First-principles data

| Crystal | Functional | Surface formation energy [J/m²] | Chemical potential for surface clearing [eV] | Average surface stress f [N/m] | Distance in Δμ to the closest phase boundary [eV] | Segregation energy E$_{seg}$ [eV] |
|---|---|---|---|---|---|---|
| As in Si(001) at +1.5% strain under Sb at Δμ = −0.3 eV | r2SCAN | 0.593 | -1.11 | -0.0619 | 0.80 | -0.888 |